Calculated properties

Compound  Case  Functional  Remark  Result
W(110) (clean surface)  reaction C2H3O2* + H2 → AcOH + H* at a full inhibitor layer of acetic acid (bound by AcOH → C2H3O2* + ½ H2; 7.4 per nm²), 1.48 nm² cell, gas at 10 Pa  transition-state theory on optB88-vdW//r2SCAN+rVV10  r2SCAN+rVV10 missed its lab check on layers' densities and losses; the loss may only thin the layer  log10(net TOF / s⁻¹) at 150 °C, without competing reactions -18.1; log10(net TOF / s⁻¹) at 250 °C, without competing reactions -14.0; log10(net TOF / s⁻¹) at 350 °C, without competing reactions -11.2; log10(net TOF / s⁻¹) at 450 °C, without competing reactions -9.2
pristine TiN(100)  reaction W(CO)6 → W(CO)5* + CO* at a full inhibitor layer of butanethiol (bound by BuSH → C4H9S* + ½ H2; 5.6 per nm²), 1.78 nm² cell, gas at 10 Pa  transition-state theory on optB88-vdW//r2SCAN+rVV10  not checked against measurements; from a constrained structure, not a true saddle; its electronic state is in doubt; the final products' energy is unknown; the inhibitors move aside, over an unknown barrier; the reference layer relaxed to a lower form; with estimated vibrations  log10(net TOF / s⁻¹) at 150 °C, without competing reactions -64.1; log10(net TOF / s⁻¹) at 250 °C, without competing reactions -52.2; log10(net TOF / s⁻¹) at 350 °C, without competing reactions -44.1
methyl-functionalized amorphous SiO₂ (model of SiOCH) with 2.8 Si-CH₃/nm² and 1.4 OH/nm²  reaction C-H* + RuO4 → C-(RuO4·H)* at a full inhibitor layer of butylphosphonic acid (bound by BuPO3H2 + OH* → PC4H10O3* + H2O; 0.7 per nm²), 1.45 nm² cell, gas at 10 Pa  transition-state theory on HSE06-D3(BJ)//r2SCAN+rVV10  not checked against measurements; one patch of a glass that a learned potential made; the slab may have a lower form; with estimated vibrations  log10(net TOF / s⁻¹) at 150 °C, without competing reactions -8.2; log10(net TOF / s⁻¹) at 250 °C, without competing reactions -6.5; log10(net TOF / s⁻¹) at 350 °C, without competing reactions -5.4
a-Si₃N₄ slab terminated by NH₂ (4.3 nm⁻²) and NH (4.3 nm⁻²)  reaction N-H* + GeCl4 → N-GeCl3* + HCl, 1.16 nm² cell, gas at 10 Pa  transition-state theory on HSE06-D3(BJ)//r2SCAN+rVV10  r2SCAN+rVV10 missed its lab check on sticking probabilities; includes a surface proton's move; its edge-sharing tetrahedra may be unusually reactive; one patch of a glass that a learned potential made; the adsorbed by-product has given its proton to another atom; the slab has a lower form  log10(net TOF / s⁻¹) at 150 °C, without competing reactions 3.1; log10(net TOF / s⁻¹) at 250 °C, without competing reactions 3.5; log10(net TOF / s⁻¹) at 350 °C, without competing reactions 2.9; log10(net TOF / s⁻¹) at 450 °C, without competing reactions 2.4
amorphous Al₂O₃ surface bearing 7.2 OH groups per nm²  reaction [C5H7O2]* + Mo(NtBu)2(NMe2)2 → NMe2* + [C5H7O2]Mo(NtBu)2(NMe2) (Mo(NtBu)2(NMe2)2 = bis(tert-butylimido)bis(dimethylamido)molybdenum) at a full inhibitor layer of acetylacetone (enol) (bound by Hacac + OH* → C5H7O2* + H2O; 3.6 per nm²), 1.11 nm² cell, gas at 10 Pa  transition-state theory on optB88-vdW//r2SCAN+rVV10  not checked against measurements; a lower path may exist; crowded by its periodic images; from a constrained structure, not a true saddle; one patch of a glass that a learned potential made; the final products' energy is unknown; the slab has a lower form; with estimated vibrations  log10(net TOF / s⁻¹) at 150 °C, without competing reactions -67.0; log10(net TOF / s⁻¹) at 250 °C, without competing reactions -55.3; log10(net TOF / s⁻¹) at 350 °C, without competing reactions -47.4
Cu(111) (clean surface)  reaction Hf(NEtMe)4 → C12H31HfN4* + H* (by C-H scission; Hf(NEtMe)4 = tetrakis(ethylmethylamido)hafnium) at a full inhibitor layer of pyridine (bound by pyridine → C5H4N* + ½ H2; 4.7 per nm²), less one molecule per cell,, 1.48 nm² cell, gas at 10 Pa  transition-state theory on optB88-vdW//r2SCAN+rVV10  not checked against measurements; assumes that the H is carried off; with estimated vibrations  log10(net TOF / s⁻¹) at 150 °C, without competing reactions -11.6; log10(net TOF / s⁻¹) at 250 °C, without competing reactions -10.2; log10(net TOF / s⁻¹) at 350 °C, without competing reactions -9.2
amorphous HfO₂ surface bearing 6.7 OH groups per nm²  reaction O-[C5H13O2Si]* + Hf(NMe2)4 → O-Hf(NMe2)3* + [C5H13O2Si]NMe2* (Hf(NMe2)4 = tetrakis(dimethylamido)hafnium) at a full inhibitor layer of trimethoxy(propyl)silane (bound by Si(nPr)(OMe)3 + H* → SiC5H13O2* + CH4O; 2.5 per nm²), less one molecule per cell,, 1.19 nm² cell, gas at 10 Pa  transition-state theory on r2SCAN+rVV10  not checked against measurements; a by-product's leaving isn't counted; from a constrained structure, not a true saddle; one patch of a glass that a learned potential made; other bonds change too; the product can fall back, so it assumes a further step that takes 1 s; the true top may be higher; with estimated vibrations  log10(net TOF / s⁻¹) at 150 °C, without competing reactions -20.7; log10(net TOF / s⁻¹) at 250 °C, without competing reactions -20.7; log10(net TOF / s⁻¹) at 350 °C, without competing reactions -20.7
monoclinic ZrO₂(1̄11), hydroxylated (4.5 bridging OH per nm²)  reaction O-H* + HfCp(OMe)3 → O-Hf(C5H5)(OMe)2* + MeOH (HfCp(OMe)3 = (cyclopentadienyl)trimethoxohafnium), 1.33 nm² cell, gas at 10 Pa  transition-state theory on r2SCAN+rVV10  this method missed its lab check on sticking probabilities; a lower path may exist; includes a rearrangement of the surface; with estimated vibrations  log10(net TOF / s⁻¹) at 150 °C, without competing reactions -0.7; log10(net TOF / s⁻¹) at 250 °C, without competing reactions 1.6; log10(net TOF / s⁻¹) at 350 °C, without competing reactions 3.1; log10(net TOF / s⁻¹) at 450 °C, without competing reactions 3.9
Ru(0001) (clean surface)  reaction Hf(NMe2)4 → Hf(NMe2)3* + NMe2* (Hf(NMe2)4 = tetrakis(dimethylamido)hafnium) at a full inhibitor layer of hexamethyldisilazane (bound by SiMe3(NHSiMe3) → Si2C6H18N* + ½ H2; 1.9 per nm²), 1.57 nm² cell, gas at 10 Pa  transition-state theory on r2SCAN+rVV10  not checked against measurements; an unconfirmed saddle; the inhibitors move aside, over an unknown barrier; the product can fall back, so it assumes a further step that takes 1 s; with estimated vibrations  log10(net TOF / s⁻¹) at 150 °C, without competing reactions -18.9; log10(net TOF / s⁻¹) at 250 °C, without competing reactions -19.1; log10(net TOF / s⁻¹) at 350 °C, without competing reactions -19.2
amorphous TiO2 with 4.1 OH per nm²  reaction MoCl5 → MoCl4* + Cl* at a full inhibitor layer of aniline (bound by aniline + OH* → C6H6N* + H2O; 2.7 per nm²), less one molecule per cell,, 1.46 nm² cell, gas at 10 Pa  transition-state theory on rev-vdW-DF2//r2SCAN+rVV10  not checked against measurements; one patch of a glass that a learned potential made; the product can fall back, so it assumes a further step that takes 1 s; with estimated vibrations  log10(net TOF / s⁻¹) at 250 °C, without competing reactions -4.3; log10(net TOF / s⁻¹) at 400 °C, without competing reactions -6.4; log10(net TOF / s⁻¹) at 550 °C, without competing reactions -7.8
amorphous Ta₂O₅ surface bearing 4.7 OH groups per nm²  reaction O-H* + MoO2Cl2 → O-MoO2Cl* + HCl at a full inhibitor layer of aniline (bound by aniline + OH* → C6H6N* + H2O; 3.9 per nm²), less one molecule per cell,, 1.27 nm² cell, gas at 10 Pa  transition-state theory on HSE06-D3(BJ)//r2SCAN+rVV10  not checked against measurements; one patch of a glass that a learned potential made; the slab has a lower form; with estimated vibrations  log10(net TOF / s⁻¹) at 250 °C, without competing reactions 0.2; log10(net TOF / s⁻¹) at 400 °C, without competing reactions 0.0; log10(net TOF / s⁻¹) at 550 °C, without competing reactions -0.1
Si0.5Ge0.5(100)-(2×1), with one Cl on each dimer atom  reaction SiHCl3 → SiHCl2* + Cl* (opening one of the surface's Si-Ge bonds), 1.22 nm² cell, gas at 10 Pa  transition-state theory on HSE06-D3(BJ)//r2SCAN+rVV10  r2SCAN+rVV10 missed its lab check on sticking probabilities; a lower path may exist; one random arrangement of the alloy; the product can fall back, so it assumes a further step that takes 1 s; with estimated vibrations  log10(net TOF / s⁻¹) at 150 °C, without competing reactions -29.0; log10(net TOF / s⁻¹) at 250 °C, without competing reactions -25.0; log10(net TOF / s⁻¹) at 350 °C, without competing reactions -23.1; log10(net TOF / s⁻¹) at 450 °C, without competing reactions -21.7